First-principles data

Task: estimate the DFT (PBEsol) result for Zn randomly substituted for Si in TiSi2 (titanium disilicide) in Fddd, #70 (Si-site fraction 18%, overall site fraction 11.9/100).
Answer: minimum Zn–Zn nearest-neighbor distance 2.59 Å, shortest Zn–Ti distance 2.57 Å, shortest Zn–Si distance 2.51 Å, minimum Ti–Ti nearest-neighbor distance 2.93 Å, shortest Ti–Si distance 2.47 Å and minimum Si–Si nearest-neighbor distance 2.46 Å